DFT results

r2SCAN+rVV10 with HSE06 band edges predicts that SiGe(110) with a V₂AlC(0001) overlayer (remark: this method failed a lab check: a barrier's change between two metals on one substrate) has an E_c − E_F at the interface of 0.62 eV and an E_F − E_v at the interface of 0.39 eV.
r2SCAN+rVV10 with HSE06 band edges predicts that hexagonal CdSe(10-10) with a TbTe(100) overlayer (remark: this method failed a lab check: a barrier's change between two metals on one substrate; 4f levels left out) has an E_c − E_F at the interface of -0.11 eV and an E_F − E_v at the interface of 1.57 eV.
dielectric-dependent PBE0 gives the a-Al₂Mg₂O₅/GaN interface (remark: a learned potential made the glass) a computed insulator band gap of 6.592 eV.
r2SCAN with HSE06 band edges gives FeAl on a 3C-SiC(100) substrate (remark: this method failed its lab check) an E_c − E_F at the interface of 0.63 eV and an E_F − E_v at the interface of 1.59 eV.
r2SCAN meta-GGA gives Gd on a GaN(10-10) substrate a γ_int of -2.45 J m⁻².
r2SCAN+rVV10 gives the Ta(110)/P(010) interface a shortest nearest-neighbor distance across the interface of 2.44 Å and an interfacial dipole of 0.76 eV.
r2SCAN meta-GGA predicts that Cr3Ga on ZnS(110) has a γ_int of 1.64 J m⁻².
r2SCAN+rVV10 with HSE06 band edges gives a Mo₀.₅W₀.₅Se₂/PtSe₂ heterobilayer a CBM of Mo₀.₅W₀.₅Se₂ relative to PtSe₂ of 0.399 eV.
r2SCAN meta-GGA gives the a-Zn₀.₆Si₀.₄O₁.₄/4H-SiC interface (remark: a learned potential made the glass) a volumetric mass density of the gate dielectric of 3.671 g/cc and an insulator's high-frequency relative permittivity ε_∞ of 2.754.
r2SCAN+rVV10 with HSE06 band edges gives ZnAl₂O₄(110) with a WSi₂(001) overlayer (remark: this method failed a lab check: a barrier's change between two metals on one substrate) an E_c − E_F at the interface of 2.10 eV and an E_F − E_v at the interface of 3.94 eV.
r2SCAN with HSE06 band edges gives Lu₃Si₅ on a Si(100) substrate, with Ir segregation (remark: this method failed its lab check) an E_c − E_F at the interface of 0.04 eV and an E_F − E_v at the interface of 1.08 eV.
r2SCAN+rVV10 predicts that monolayer WS2 on TaN(110) has an unrelaxed work of adhesion of 1.351 J m⁻², a vertical separation d_z at the interface of 2.514 Å, a work function Φ of the contact of 4.363 eV and a vacuum level shift on adding the 2D layer of -0.046 eV.
r2SCAN with hybrid band edges predicts that the a-Hf₀.₅Sc₀.₅O₁.₂₇N₀.₃₂/GaN interface (remark: a learned potential made the glass; this method failed a lab check: barrier for electrons) has a conduction band discontinuity (Hf₀.₅Sc₀.₅O₁.₂₇N₀.₃₂ minus GaN) of 1.14 eV.
r2SCAN+rVV10 with HSE06 band edges predicts that Ia-3 La2O3(110) on I-42d MgGeAs2(110) has a VBM of La₂O₃ relative to MgGeAs₂ of -2.63 eV and a CBM of La₂O₃ relative to MgGeAs₂ of 0.77 eV.
r2SCAN+rVV10 gives a WSi₂N₄/SnSe heterobilayer an areal binding energy of 19.08 meV Å⁻², an interfacial distance of 3.411 Å and an interfacial dipole of -0.218 eV.
r2SCAN+rVV10 gives P21/m ZrTe3(10-1) on P-43m Cu3TaS4(110) (remark: this method failed a lab check: work of separation) a work per unit area to separate the interface into two free surfaces of 0.61 J m⁻².